Q: What does ADP (force field) give for TaCu [#12] (remark: doubtful: it relaxed to a cell whose proportions differ from the given one's by over 8%)?
A: The atomic volume is 16.3 A^3/atom.

Q: What does MACE-MPA-0 (machine-learned potential) give for Pb2SnTiO6 [P4mm] (+1% biaxial strain in the (001) plane)?
A: The atomic volume is 13.9 A^3/atom.

Task: estimate the DFT-PBE result for a 2D slab of Sn₃Se₅S (+1% biaxial strain in its plane).
Answer: electron effective mass m* 0.35 m_0

Task: estimate the RPBE result for Li₂TaNbO₆ [#83].
Answer: computed direct gap E_g,dir 2.429 eV

Q: What does rSCAN give for InF₃ [#167]?
A: The electron effective mass m* is 0.50 m_0.

Task: estimate the DFT-PBEsol result for Ti2Nb3CN4 [Immm].
Answer: distance from nitrogen to the furthest atom in its first coordination sphere 2.195 angstrom

Q: What does SevenNet-0 (machine-learned potential) give for SiZr₂TiO₈ [#82]?
A: The heat of formation is -3.14 eV per atom.

Task: estimate the PBE+D3(BJ) result for MgIn₂Se₄ [#122].
Answer: a 9.297 angstrom, lattice parameter c 8.410 angstrom, ρ 5.207 g/cm3, mean distance to the closest neighbouring atom 2.618 angstrom and d_min(In–any atom) 2.616 angstrom

Q: What does DFT-PBEsol give for GaAl₃O₆ [#8] (-0.8% uniaxial strain along [001])?
A: The electron effective mass m* is 0.35 m_0.

Task: estimate the WC result for Pb₂ZrRuO₆ [#12] (remark: doubtful: it includes the strain energy of another functional's geometry).
Answer: heat of formation -1.94 eV per atom

Q: What does PET-MAD-S 1.6+D3(BJ) (machine-learned potential) give for InAl2BN4 [Cm] (at 6 GPa)?
A: The atomic volume is 9.2 A^3/atom.

Q: What does DFT-r2SCAN give for Pt₂Ni₂GeSi₃ [#6] (+1.5% uniaxial strain along [010], other dimensions held)?
A: The electronic density of states near the Fermi level (within about 0.2 eV) is 0.224 states/eV per atom.

Q: What does DFT (LDA) give for ZrTaNb₂N₄ [#156]?
A: The atomic volume is 10.6 A^3/atom.

Task: estimate the DFT-PBEsol result for SrSc₂TiO₆ [#44].
Answer: bulk modulus B_0 132 GPa

Q: What does DFT-PBEsol give for BaLaBiI₈ [#5]?
A: The atomic volume is 37.7 A^3/atom.

Task: estimate the MACE-MPA-0 (machine-learned potential) result for Sr2NbSnO6 [P4/mmm].
Answer: bulk modulus B_0 132 GPa

Task: estimate the DFT-PBEsol result for Ti3MoSi4 [Pmmm] (-1.5% biaxial strain in the (010) plane) (remark: doubtful).
Answer: strain-induced change in total energy 6.801 meV/atom

Q: What does rev-vdW-DF2 give for C [#166] (-0.8% biaxial strain in the (0001) plane)?
A: The strain along the (0001) plane normal is -0.207 %.

Q: What does DFT-PBEsol give for Ti₄Si₃Ge [#10] (-1.2% biaxial strain in the (001) plane)?
A: The atomic volume is 14.4 A^3/atom.

Q: What does PET-OMat-S (machine-learned potential) give for LaCeNiO4 [I4mm] (remark: doubtful: it relaxed to a cell whose proportions differ from the given one's by over 8%)?
A: The atomic volume is 13.6 A^3/atom.

Q: What does DFT-r2SCAN give for Dion–Jacobson layered perovskite RbCa₂Nb₃O₁₀?
A: The heat of formation is -3.01 eV per atom.

Q: What does DFT-PBE give for Rb₃NbS₄ [#121]?
A: The ρ is 2.402 g/cm3, the mean distance to the closest neighbouring atom is 2.669 angstrom, the a is 7.081 angstrom, the lattice parameter c is 13.17 angstrom and the average distance from the S site to its first coordination shell is 2.291 angstrom.

Task: estimate the GFN1-xTB (tight binding) result for Si₂GeSn [#187] (-1.2% biaxial strain in the (0001) plane).
Answer: strain-induced change in total energy 2.769 meV/atom and ⟨σ_∥⟩ (tension positive) -1.573 GPa

Task: estimate the DFT-PBE result for NaBiHf2O6 [P4mm].
Answer: ρ 7.978 g/cm3, mean distance to the closest neighbouring atom 2.117 angstrom, a 5.828 angstrom, lattice parameter c 4.197 angstrom and average distance from the Hf site to its first coordination shell 1.970 angstrom

Q: What does MACE-MPA-0 (machine-learned potential) give for InGaNSb [#160]?
A: The shear modulus (VRH average) is 20.55 GPa, the isotropic Young's modulus in the Voigt–Reuss–Hill (VRH) scheme is 54.84 GPa, the stiffness matrix element C11 is 79.51 GPa, the stiffness matrix element C12 is 39.21 GPa, the stiffness matrix element C13 is 39.73 GPa and the stiffness matrix element C33 is 102.9 GPa.

Task: estimate the DFT-PBE result for TiSiO₄ [#3] (+2.4% biaxial strain in the (001) plane) (remark: doubtful).
Answer: electron effective mass m* 5.71 m_0

Q: What does PET-MAD-S 1.6 (machine-learned potential) give for GaAl₂As₃ [#119] (remark: without LO-TO splitting)?
A: The highest Γ-point phonon frequency is 388 1/cm.

Task: estimate the DFT-PBEsol result for a 2D slab of VS₂ (on the lattice of VSe2) (remark: doubtful).
Answer: net magnetic moment μ 0.20 μ_B/atom

Q: What does DFT-PBE give for MgZn2-type BaMg₂?
A: The heat of formation is -0.09 eV per atom.
Experiment gives it a formation enthalpy of -6.4 kJ/mol (MgZn2 type (C14), 298 K).

Task: estimate the DFT-PBEsol result for NaCl-type CeO (-0.5% biaxial strain in the (111) plane).
Answer: atomic volume 14.8 A^3/atom

Q: What does MACE-MPA-0 (machine-learned potential) give for Mo5Si3 [P63/mcm] (-3% uniaxial strain along [0001], other dimensions held)?
A: The strain-induced change in total energy is 19.26 meV/atom and the uniaxial tensile stress (negative in compression) is -15.44 GPa.

Task: estimate the DFT-HSE06 result for SnZnO₂ [#99].
Answer: computed direct gap E_g,dir 1.887 eV